- Hf$_5$ScC$_6$ (#12), vanadium at the Hf position (site 1 of 3), 1 in 20: PET-MAD-S 1.6 (machine-learned potential) substitutional energy 1.42 eV
- Ti$_3$SiO (#63), N at the O position, 1 in 6: r2SCAN+D3(BJ) substitutional energy 1.47 eV
- Pt$_3$Mo$_7$W$_2$ (#6), Hf at the Mo position (site 3 of 4), 1 in 14: rVV10 (remark: doubtful: it includes the strain energy of another functional's geometry) substitutional energy -0.53 eV
- AuAgBa$_2$Sb$_2$ (#187), Si at the Sb position (next to 3 Ag), 1 in 8: DFT (r2SCAN) substitutional energy 1.76 eV
- Pd$_3$IrAs$_8$ (#148), Sb at the As position (next to 1 As and 3 Pd), 1 in 16: DFT-PBEsol substitutional energy 0.19 eV
- titanium triselenide (#11), P at the Se position (site 3 of 3), 1 in 24: r2SCAN+D3(BJ) substitutional energy 1.75 eV
- Ge$_5$SSe$_3$Te (#160), Ga at the Ge position (next to 3 S), 1 in 20: r2SCAN+rVV10 substitutional energy -0.31 eV
- CdSe (Fm-3m), Pb substituting for Cd, 1 in 16: SevenNet-0 (machine-learned potential) substitutional energy -0.10 eV
- ZrCu5 (P6/mmm), Mo substituting for Zr, 1 in 6: PET-MAD-S 1.6 (machine-learned potential) substitutional energy 2.69 eV
- chalcopyrite magnesium silicon diphosphide, Ir at the Si position, 1 in 10: hybrid DFT (HSE06) (remark: doubtful: it includes the strain energy of another functional's geometry) substitutional energy 1.83 eV
- ZnO2 (Pa-3), Cd substituting for Zn, 1 in 16: DFT-PBEsol substitutional energy 0.97 eV
- Al$_3$Fe$_2$Si (#227), Ge at the Si position, 1 in 4: DFT-PBEsol substitutional energy 0.97 eV
- ditantalum silicide (#140), Ag at the Ta position, 1 in 16: hybrid DFT (HSE06) substitutional energy 2.48 eV
- vanadium(IV) telluride (#164), Mn at the vanadium position, 1 in 9: r2SCAN+rVV10 (remark: doubtful: it includes the strain energy of another functional's geometry) substitutional energy -0.32 eV
- BiSb$_2$Te$_3$ (#164), P at the Te position (next to 3 Sb), 1 in 18: r2SCAN+D3(BJ) (remark: doubtful) substitutional energy 0.94 eV
- silver tetrathioarsenate (#121), Bi at the S position, 1 in 32: SCAN+rVV10 (remark: doubtful: it includes the strain energy of another functional's geometry) substitutional energy 1.67 eV
- In$_3$Sc$_2$Y$_3$N$_8$ (#8), Zr at the Sc position (site 2 of 2), 1 in 4: vdW-DF3-opt2 (remark: doubtful: it includes the strain energy of another functional's geometry) substitutional energy 0.14 eV
- cubic gallium monoarsenide, In at the Ga position, 1 in 27: DFT (r2SCAN) substitutional energy 0.33 eV
- B2 ruthenium monoaluminide (#221), Nb at the Al position, 1 in 16: hybrid DFT (HSE06) substitutional energy -0.69 eV
- Co23B6 (Fm-3m), As substituting for Co (next to 3 B), 1 in 23: PET-OMat-S (machine-learned potential) substitutional energy 1.67 eV
- In$_3$NPAs (#8), S at the P position (site 1 of 2), 1 in 6: DFT (LDA) (remark: doubtful: it includes the strain energy of another functional's geometry) substitutional energy -0.55 eV
- Pt$_9$V$_2$Ti (#123), Sn at the vanadium position, 1 in 8: DFT (r2SCAN) substitutional energy 0.56 eV
- ilmenite cadmium metastannate, In at the Cd position, 1 in 8: r2SCAN+D3(BJ)-ATM substitutional energy -0.20 eV
- Cu3Au-type Pt$_3$Ti, Pb at the Pt position, 1 in 24: DFT (r2SCAN) substitutional energy 3.40 eV
- Ag$_2$PtY (#139), Mg at the Ag position, 1 in 18: DFT-PBEsol substitutional energy -0.11 eV
- Sn$_2$Zn$_2$NaK$_3$ (#6), Sr at the K position (site 3 of 3), 1 in 12: DFT-PBEsol substitutional energy -0.49 eV
- Si$_5$GeSn$_4$ (#119), B at the Si position (site 3 of 3), 1 in 15: DFT-PBEsol substitutional energy 1.13 eV
- Al$_4$Ga$_3$P$_6$As (#8), In at the Ga position (site 1 of 3), 1 in 9: r2SCAN+rVV10 substitutional energy 0.39 eV
- MoHfSb$_4$ (#8), Bi at the Sb position (next to 3 Hf and 2 Mo), 1 in 32: DFT-PBEsol substitutional energy 0.54 eV
- barium magnesium tetrafluoride (#36), Cu at the Mg position, 1 in 4: PET-OMat-S (machine-learned potential) substitutional energy 6.02 eV
- AgGeTaO5 (C2/c), Pt substituting for Ag, 1 in 4: DFT (r2SCAN) substitutional energy 2.90 eV
- InLa$_7$ (#225), Ga at the In position, 1 in 4: DFT-PBEsol substitutional energy 0.27 eV